DFT results

According to PBE, manganese metal (Mn) (Fm-3m) has an electronic DOS in a window of about ±0.4 eV centered on the Fermi energy of 1.506 states/eV per atom.
At the PBEsol level, a N dopant on a C site in Si2CGe (P6_3mc) (1 in 8) shows an electronic DOS in a window of about ±0.4 eV centered on the Fermi energy of 0.213 states/eV per atom.
According to PBE, cubic Laves phase SrPd2 (Fd-3m) has an electronic DOS in a window of about ±0.4 eV centered on the Fermi energy of 0.430 states/eV per atom.
At the PBE level, neutral antisite Ni on the Si sublattice (10-fold site) in TiNiSi4 (R-3m) (24-atom cell) shows an electronic DOS in a window of about ±0.4 eV centered on the Fermi energy of 0.382 states/eV per atom.
At the PBEsol level, As substituting for Ge in Mn2IrGe (F-43m) (1 in 8) shows an electronic DOS in a window of about ±0.4 eV centered on the Fermi energy of 0.708 states/eV per atom, a spin polarization around the Fermi energy of 76.44 %, a total spin moment m_s of the cell of 25.02 Bohr magnetons and a largest on-site spin moment of 3.126 Bohr magnetons.
At the r2SCAN level, neutral antisite Sn on the Ge sublattice in Si2GeSn (P3m1) (36-atom cell) shows an electronic DOS in a window of about ±0.4 eV centered on the Fermi energy of 0.047 states/eV per atom.
At the PBEsol level, VGaO3 (R32) shows an electronic DOS in a window of about ±0.4 eV centered on the Fermi energy of 0.415 states/eV per atom, a spin polarization around the Fermi energy of 98.28 % and a largest on-site spin moment of 1.826 Bohr magnetons.
According to PBE, CSi5 (Amm2) has an electronic DOS in a window of about ±0.4 eV centered on the Fermi energy of 0.102 states/eV per atom and a highest Γ-point phonon frequency of the simulation cell of 719.6 1/cm.
According to PBEsol, Fe substituting for Pt in BaPtSi3 (I4mm) (1 in 5) has an electronic DOS in a window of about ±0.4 eV centered on the Fermi energy of 0.352 states/eV per atom.
At the rSCAN level, a Hf dopant on a Ti site (site 3 of 3) in Ti6C5N (P-3m1) (16.7% Hf) shows an electronic DOS in a window of about ±0.4 eV centered on the Fermi energy of 0.188 states/eV per atom.
At the r2SCAN level, MnPtGa (P63/mmc) shows an electronic DOS in a window of about ±0.4 eV centered on the Fermi energy of 0.317 states/eV per atom, a spin polarization around the Fermi energy of -6.30 % and a largest on-site spin moment of 3.997 Bohr magnetons.
At the r2SCAN level, a neutral N vacancy in eta-Hf3N2 (R-3m) (35-atom cell) shows an electronic DOS in a window of about ±0.4 eV centered on the Fermi energy of 0.345 states/eV per atom.
At the r2SCAN level, a neutral vacancy on the C sublattice (site 3 of 4) in Ti3Ta3C4Si2 (P3m1) (48-atom cell) shows an electronic DOS in a window of about ±0.4 eV centered on the Fermi energy of 0.385 states/eV per atom.
At the r2SCAN level, LiZrNbCu (Pmm2) shows an electronic DOS in a window of about ±0.4 eV centered on the Fermi energy of 0.768 states/eV per atom.
According to revPBE, TiCrC2 (R-3m) (remark: doubtful: the average over energy may be far from the value at the Fermi level itself, and can even change the other way) has an electronic DOS in a window of about ±0.4 eV centered on the Fermi energy of 0.556 states/eV per atom.
At the PBEsol level, a neutral Li interstitial in WCrO4 (P-42_1m) (24-atom cell) (remark: doubtful: the average over energy may be far from the value at the Fermi level itself, and can even change the other way) shows an electronic DOS in a window of about ±0.4 eV centered on the Fermi energy of 0.233 states/eV per atom and a spin polarization around the Fermi energy of 3.00 %.
At the PBE+D3(BJ) level, a substitutional Au atom in fcc elemental silver (12.5% Au) (remark: doubtful: the k-mesh, or the interpolation on it, may be too coarse) shows an electronic DOS in a window of about ±0.4 eV centered on the Fermi energy of 0.287 states/eV per atom.
At the rev-vdW-DF2 level, NbTi3O8 (Pmm2) shows an electronic DOS in a window of about ±0.4 eV centered on the Fermi energy of 0.495 states/eV per atom.
At the LDA level, a neutral Ti vacancy in Ti2CSn MAX phase (P63/mmc) (32-atom cell) shows an electronic DOS in a window of about ±0.4 eV centered on the Fermi energy of 0.402 states/eV per atom.
According to r2SCAN+D3(BJ), a Nb dopant on a Ta site in TaMoS2Se2 (P-6m2) (1 in 4) (remark: doubtful: the cells may differ in a second way, such as a distortion that only some of them made, so their differences needn't come from the stated change) has an electronic DOS in a window of about ±0.4 eV centered on the Fermi energy of 0.405 states/eV per atom.
At the r2SCAN+rVV10 level, a substitutional In atom in hcp aluminum (P6_3/mmc) (3.12% In) shows an electronic DOS in a window of about ±0.4 eV centered on the Fermi energy of 0.374 states/eV per atom.
At the LDA level, GeSi3C3Sn (Pmm2) shows an electronic DOS in a window of about ±0.4 eV centered on the Fermi energy of 0.096 states/eV per atom.
At the PBE+D3(BJ) level, Sb substituting for Sn in VSnS4 (P2/m) (1 in 4) (remark: not the ground state) shows an electronic DOS in a window of about ±0.4 eV centered on the Fermi energy of 0.494 states/eV per atom, a total spin moment m_s of the cell of 0.008 Bohr magnetons and a largest on-site spin moment of 0.850 Bohr magnetons.
According to PBEsol, a neutral Pd-on-Pb antisite in Y2Pd2Pb (P4/mbm) (30-atom cell) has an electronic DOS in a window of about ±0.4 eV centered on the Fermi energy of 0.547 states/eV per atom.